Simulation summary

GGA-PBEsol predicts that the (100) facet of L10 NiPd (P4/mmm) has a WF of 4.89 eV.
HSE predicts that Ca2SnI3 (P3m1) has a theoretical band gap E_g of 1.30 eV.